DFT results

1. PbBi2MgTi2O9 (Cm): DFT-HSE06 net magnetic moment 0.00 μB/atom